beta-gallium sesquioxide in C2/m, Cl_O–Ca_Ga, charge 0, on the Ga site with 6 O at 1.94 to 2.07 Å and the O site with 3 Ga at 1.84 to 1.94 Å, atom: Ca with 5 O at 2.12 to 2.30 Å and 1 Cl at 2.55 Å, part of the defect | r²SCAN ΔSCF (remark: such values missed their lab check, which had only other elements) | ΔEB(Ca 2p) relative to Ca_Ga (q = -1) 0.56 eV | initial-state contribution to the Ca 2p core-level shift relative to substitutional Ca on the Ga site in charge state -1 0.64 eV | final-state contribution to the Ca 2p core-level shift relative to Ca on the Ga site in charge state -1 -0.08 eV
gallium mononitride (GaN), Si_Ga–Ca_Ga, charge 0, atom: Ca with 4 N at 2.21 to 2.26 Å, part of the defect | HSE06 ΔSCF on r²SCAN geometries (remark: such values missed their lab check, which had only other elements) | ΔEB(Ca 2p) relative to Ca_Ga (q = -1) 0.55 eV
CaF2 in Fm-3m, O on F's site next to interstitial F, charge 0, atom: Ca with 7 F at 2.29 to 2.34 Å and 1 O at 2.67 Å, 2.7 Å from the defect | PBEsol ΔSCF on r²SCAN geometries (remark: such values missed their lab check, which had only other elements; the ground state's spin is unsure) | Ca 2p binding energy shift with respect to the pristine bulk 0.20 eV
α-Al2O3 in R-3c, Ca on Al's site next to interstitial H, charge 0, atom: Ca with 6 O at 2.07 to 2.37 Å, part of the defect | HSE06 ΔSCF on r²SCAN geometries (remark: such values missed their lab check, which had only other elements) | ΔEB(Ca 2p) relative to Ca_Al (q = -1) 0.69 eV